Simulation summary

r²SCAN gives LaMnCuP2 (I-4m2, No. 119) a n(La 5d) per atom summed over filled states of 2.0, a n(La 4f) per atom summed over filled states of 0.2, an occupied La 4f band center relative to the Fermi level of -1.86 eV, a n(Mn 3d) per atom summed over filled states of 5.7, an occupied Mn 3d band center relative to the Fermi level of -2.87 eV and a n(Cu 3d) per atom summed over filled states of 9.7.
r²SCAN predicts that Tb2InGe2 (P4/mbm, No. 127) has a Vzz at the In nucleus of -7.88 ×10²¹ V/m², a ηQ(In) of 0.00, a magnitude of the In quadrupole coupling constant of 147 MHz, a highest In NQR frequency of 24.5 MHz, a Vzz at the Ge nucleus of -11.4 ×10²¹ V/m² and a ηQ(Ge) of 0.14.
r²SCAN predicts that NiCu5Au6 (Immm, No. 71) has a calculated energy gap of 0.00 eV.
r²SCAN predicts that CaTi2O2(PO4)2 (Fdd2, No. 43) has an E above hull of 44 meV atom⁻¹, an E_coh of 6.07 eV/atom and a density ρ of 3.48 g/cm^3.
r2SCAN+U predicts that Sr3Mn2CmO8 (Amm2, No. 38) has an electronic density of states N(EF) with SO coupling of 0.05 per eV per atom.
r²SCAN gives Sr2ScAu3Sn4 (P-4m2) a Bader partial charge averaged over Sr sites of 1.44 e, a Bader partial charge averaged over Sc sites of 1.51 e, a Bader partial charge averaged over Au sites of -1.14 e and a Bader partial charge averaged over Sn sites of -0.24 e.
r2SCAN+rVV10 gives C18H16Cl2N2O10 (P-1, No. 2) a first-order pressure coefficient of the electronic gap of -55.9 meV/GPa, a calculated dE_g/d ln V of 0.71 eV, a calculated slope of the minimum direct gap vs. ln(V/V0) of 0.65 eV and a bulk modulus of elasticity of 12.6 GPa.
r²SCAN gives Cr5As4 (I4/m, No. 87) a Cr 3d projected DOS at the Fermi level (states/eV per Cr atom) of 0.50, an As 4s projected DOS at the Fermi level (states/eV per As atom) of 0.018 and an As 4p projected DOS at the Fermi level (states/eV per As atom) of 0.22.
r²SCAN predicts that Sc2Ru2Ga (P4/mbm, No. 127) has a plasma energy ħω_p of 3.15 eV, an rms Fermi velocity ⟨v_F²⟩^(1/2) of 4.23 ×10⁵ m/s, a ρλ of 22.2 ×10⁻¹⁶ Ω m², a minimum plasma frequency of 2.27 eV, a largest principal value of ωp of 4.41 eV and a ρλ along the most favorable axis of 11.7 ×10⁻¹⁶ Ω m².
HSE gives KAs4O6Br (P6/mmm) a calculated energy gap of 4.31 eV.
r²SCAN predicts that La3Ni2Si2N3 (I4/mmm, No. 139) has a La 5d projected DOS at the Fermi level (states/eV per La atom) of 0.32, a La 4f projected DOS at the Fermi level (states/eV per La atom) of 0.056, a Ni 3d projected DOS at the Fermi level (states/eV per Ni atom) of 0.74, a Si 3p projected DOS at the Fermi level (states/eV per Si atom) of 0.30 and a N 2p projected DOS at the Fermi level (states/eV per N atom) of 0.086.
r²SCAN predicts that Sr2Ag3Zn4In (P-4m2, No. 115) has a calculated energy gap of 0.00 eV.
r2SCAN+rVV10 predicts that CaCrC (P4/nmm, No. 129) has a wavelength of the reflectance dip of 430 nm and a reflectivity at the dip of 29 %.
r²SCAN predicts that Ti6IrAs2 (P-62m) has a shear modulus of 74.3 GPa, a modulus of elasticity in tension of 190 GPa, a lateral contraction ratio ν of 0.28, a density ρ of 7.17 g/cm^3, a bulk modulus of elasticity of 142 GPa and a universal anisotropy index A^U of 0.31.
HSE predicts that Ca(NH3)2Br2 (C2/m, No. 12) has a calculated energy gap of 5.73 eV.
r²SCAN gives PdPtAuAl (P4mm, No. 99) a plasma energy ħω_p of 6.98 eV, an rms Fermi velocity ⟨v_F²⟩^(1/2) of 10.1 ×10⁵ m/s, a ρλ of 10.8 ×10⁻¹⁶ Ω m², a minimum plasma frequency of 6.57 eV, a largest principal value of ωp of 7.75 eV and a ρλ along the most favorable axis of 8.95 ×10⁻¹⁶ Ω m².
r2SCAN+rVV10 gives Na2Pb3Cl8 (C2/m) a mean Bader atomic volume of sodium of 9.7 Å3, a mean Bader atomic volume of lead of 24.1 Å3 and a mean Bader atomic volume of chlorine of 35.3 Å3.
r²SCAN gives Sc2IrCu (P4/mmm, No. 123) a nearest-neighbour Sc–Cu distance of 2.79 angstrom and a nearest-neighbour Sc–Ir distance of 2.79 angstrom.
r²SCAN predicts that Ca2Sc4Sb3O2 (I4/mmm, No. 139) has a n(Sc 3d) per atom summed over filled states of 1.8, an occupied Sc 3d band center relative to the Fermi level of -2.91 eV, a n(Sb 5s) per atom summed over filled states of 1.6, an occupied Sb 5s band center relative to the Fermi level of -10.25 eV, a n(Sb 5p) per atom summed over filled states of 4.4 and an occupied Sb 5p band center relative to the Fermi level of -3.30 eV.
r²SCAN gives Ba2CaPt7B2 (R-3m, No. 166) an imaginary part of the interband dielectric function at 0.5 eV of 46, an imaginary part of the interband dielectric function at 0.75 eV of 39, an imaginary part of the interband dielectric function at 1 eV of 46, an imaginary part of the interband dielectric function at 1.25 eV of 38, an imaginary part of the interband dielectric function at 1.5 eV of 26 and an imaginary part of the interband dielectric function at 2 eV of 15.
r²SCAN gives MnIr2Ga4 (R-3m, No. 166) an on-site magnetic moment m_Mn of 3.63 μ_B.
r²SCAN predicts that Y2Cu2Sn3 (Cmcm, No. 63) has a volume per atom of 21.9 A^3/atom.
r²SCAN gives Rb3Na(TeO3)2 (P-3m1, No. 164) an electron density-of-states effective mass of 1.7 m0, an effective conduction band density of states (300 K) of 5.7e+19 cm⁻³, a splitting between the lowest and second-lowest conduction bands of 0.91 eV, a mh* of 17 m0, a hole DOS mass mdh of 18 m0 and a valence-band effective DOS at 300 K of 1.9e+21 cm⁻³.
r²SCAN predicts that Cu6Zn3Ga2 (C2/m, No. 12) has a Cu 3d projected DOS at the Fermi level (states/eV per Cu atom) of 0.068, a Zn 3d projected DOS at the Fermi level (states/eV per Zn atom) of 0.006, a Ga 4s projected DOS at the Fermi level (states/eV per Ga atom) of 0.046 and a Ga 4p projected DOS at the Fermi level (states/eV per Ga atom) of 0.31.